Q: What does r2SCAN give for IrVTi₂ (P4/mmm)?
A: The V quadrupolar coupling constant C_Q (absolute value) is 5.77 MHz and the frequency of the uppermost V NQR line is 1.24 MHz.

Q: What does r2SCAN give for MoScC₂ (R3̄m)?
A: The Mo quadrupolar coupling constant C_Q (absolute value) is 4.66 MHz, the frequency of the uppermost Mo NQR line is 1.40 MHz, the C-site V_zz is -0.70 ×10²¹ V/m² and the electric field gradient asymmetry η at the carbon nucleus is 0.00.

Task: estimate the r2SCAN result for PdZnSrF₆ (P312).
Answer: Zn quadrupolar coupling constant C_Q (absolute value) 1.73 MHz, frequency of the uppermost Zn NQR line 0.519 MHz, F-site V_zz -6.78 ×10²¹ V/m² and electric field gradient asymmetry η at the fluorine nucleus 0.52

Task: estimate the r2SCAN result for UCuNaS₃ (Cmcm).
Answer: Cu quadrupolar coupling constant C_Q (absolute value) 3.08 MHz and frequency of the uppermost Cu NQR line 1.54 MHz